First-principles data

Q: What does r²SCAN give for the W-C pair (W on Ru's site and interstitial C) in Ru (space group P63/mmc) (96-site supercell) (remark: not checked against measurements; may not be converged with the k-mesh; only an order of magnitude, with no vibrational entropy)?
A: The log10 of the equilibrium pairing constant (the pairs' concentration over the product of the lone atoms', all per host atom, in dilute solution at 100 °C) is 2.7 and the log10 of the equilibrium pairing constant (the pairs' concentration over the product of the lone atoms', all per host atom, in dilute solution at 400 °C) is 2.0.